## orthorhombic RuMo3CN (space group Imm2)
GGA-PBEsol results
volume: 11.8 Å³ per atom

## trigonal tantalum niobium nitride TaNbN2 (space group P31m)
DFT-LDA results
remark: doubtful: it includes the strain energy of another functional's geometry
ΔE_f: -1.78 eV atom⁻¹